DFT results

| formula | symmetry | theory | cohesive energy [eV per atom] |
|---|---|---|---|
| tetragonal BFe2 | I4/mcm, tetragonal | r2SCAN+rVV10 | 5.64 |